DFT results

crystal	symmetry	case	theory	remark	isotropic HFCC of ⁸⁹Y [MHz]	Y-89 axial HFCC b (A∥ = a_iso + 2b) [MHz]
α-quartz GeO2	P3121	Y on Ge's site next to interstitial H, charge +1, spin 1/2, about C1 symmetry, nucleus: Y with 7 O at 2.01 to 3.03 Å, part of the defect, 3.03 Å from the atom with the most spin	HSE06 hybrid DFT	a lower, rearranged state exists; the isotropic part lacks core polarization	0.58	-0.07
monoclinic zirconium oxide	P21/c	defect pair of substitutional Y on the Zr site and an interstitial H atom, charge -1, spin 1/2, about C1 symmetry, nucleus: Y with 7 O at 2.16 to 2.36 Å, part of the defect, 4.25 Å from the atom with the most spin	HSE06 hybrid DFT	hardly checked against measurements for such a metal; this charge is never the stable one; the isotropic part lacks core polarization	-0.06	-0.03